Calculated properties

According to r²SCAN, Se_B in CrB-type nickel monoboride (substituted fraction x = 1/12) has a lattice parameter along the a axis of 3.039 Å, a cell length b of 7.411 Å, a lattice constant c of 3.031 Å, a ⟨d⟩ from the doped site to its 2 NNs of 2.098 Å and a volume change per atom of 8.049 %.
According to r²SCAN, tetragonal Fe4CoPt3 (space group I4/mmm) has a lattice parameter along the a axis of 3.878 Å, a lattice constant c of 14.23 Å, a ρ_calc of 13.46 g/cm^3, a nearest-neighbor distance averaged over all atoms of 2.608 Å and a shortest nearest-neighbor distance of 2.586 Å.
At the r²SCAN level, Zn_Ag (site 1 of 2) in tetragonal Ag3PSe4 (space group I-42m) (substituted fraction x = 1/12) shows a lattice parameter along the a axis of 5.876 Å, a lattice constant c of 11.59 Å, a ⟨d⟩ from the doped site to its 4 NNs of 2.521 Å and a volume change per atom of -0.388 %.
According to GGA-PBEsol, Re_Co in hcp cobalt (substituted fraction x = 1/36) has a lattice parameter along the a axis of 2.465 Å, a lattice constant c of 3.968 Å, a ⟨d⟩ from the doped site to its 12 NNs of 2.477 Å and a volume change per atom of 0.506 %.